{"formula": "Al₃GaBN₅", "sg": "R3m", "xc": "DFT (PBEsol)", "mean electron mass [electron masses]": 0.40}